1. thortveitite-type indium disilicate, biaxial ε_∥ = -1.5%, (010) plane: HSE06 calculated VBM–CBM gap 4.83 eV
2. MnFe3 (space group Pmma, #51), uniaxially strained by +1.5% along [100]: PET-OMat-S (machine-learned potential) V/N 11.3 A^3/atom
3. ZrTaSn2S8 (space group P2/m, #10), biaxial ε_∥ = +2.4%, (100) plane: rev-vdW-DF2 V/N 23.0 A^3/atom
4. NbIrSi (space group Pnma, #62): r²SCAN Debye temperature Θ_D from the average sound velocity 457.2 K
5. HfTiS2Se2 (space group P2/m, #10), constrained to the HfZrS2Se2 lattice: r2SCAN+D3(BJ) incompressibility 25 GPa
6. niobium monosulfide (NbS) (space group I4_1md, #109): M11-L density of states N(E) averaged over approximately E_F ± 0.2 eV 0.608 states/eV per atom, mean carrier speed at the Fermi energy 4.132 10⁵ m/s
7. MgCdC2N4 (space group R-3m, #166), constrained to the MgZnC2N4 lattice: WC m_e* 0.92 m_0
8. PtAgBr6 (space group C2/m, #12): optB88-vdW density of states N(E) averaged over approximately E_F ± 0.2 eV 0.529 states/eV per atom
9. SrIr2Si2 (space group I4/mmm, #139), uniaxially strained by +3% along [100]: r2SCAN+rVV10 density of states N(E) averaged over approximately E_F ± 0.2 eV 0.246 states/eV per atom
10. KYIn2Cl6 (space group R3, #146): HSE06 (remark: doubtful: two programs disagree under PBEsol) c-axis lattice parameter 19.56 Å
11. EuHg (space group Pm-3m, #221), input space group Pnma, No. 62: mBEEF (remark: doubtful: it includes the strain energy of another functional's geometry) total energy with respect to the CsCl structure type 1.36 meV/atom
12. Y2Pd2In (space group P4/mbm): PBEsol density of states N(E) averaged over approximately E_F ± 0.2 eV 0.524 states/eV per atom